DFT results

Formula  Case  Functional  Remark  Result
Cl/Si(001)-(2×1) surface  reaction BH3(g) + Cl* → BH2* + HCl(g) (exchange with a surface group; the two bonds swap partners) at a surface Si atom, 2.36 nm² surface cell  HSE06-D3(BJ)//r2SCAN+rVV10 with a CCSD(T) cluster correction  not checked against measurements  activation barrier (from the adsorbed state) 2.13 eV; transition-state energy (relative to the separated reactants) 1.97 eV; reverse barrier (from the adsorbed products) 1.56 eV; overall barrier (largest rise from any state to a later one, desorption included) 2.13 eV
β-Si3N4(0001) functionalized with NH2 at 6.0/nm² and NH at 6.0/nm²  band of the antisymmetric C-H stretch of CH3 bonded to Si (6 modes per cell) at the reacting site after the step N-H* + SiMe3Cl → N-SiMe3* + HCl, 1.5 nm² supercell  DFT (PBEsol)  not checked against measurements; the product may have lower forms; rough, from few k-points  infrared intensity (per cell, summed over both in-plane directions) 43 km/mol